First-principles data

r²SCAN with HSE06 band edges run on NbLaBa2O6 (C2/m, #12), Y on the Ba site (remark: further charges may be stable) finished: donor ionization energy (+1/0) = 0.44 eV
hybrid DFT (HSE06) run on cation-ordered wurtzite WZn3N4, W-on-Zn antisite defect, Wyckoff position 4b at (0.25, 0.33, 0.5) finished: donor ionization energy (+1/0) = 1.47 eV, E_CBM - E(0/-1) = 0.95 eV